DFT results

RuRh2H8 (space group P4/mmm) by r²SCAN => formation energy 0.01 eV atom⁻¹
AsS (space group Ccc2) by r2SCAN+rVV10 => formation energy -0.05 eV atom⁻¹ [measured: AsS (α, realgar, P21/c): formation enthalpy = -31.8 kJ/mol (298.15 K)]
Sn2Te3Tl2 (space group R-3m) by vdW-DF-cx => formation energy -0.25 eV atom⁻¹
Nb2TcTi3 (space group Cmmm) by r²SCAN => formation energy -0.14 eV atom⁻¹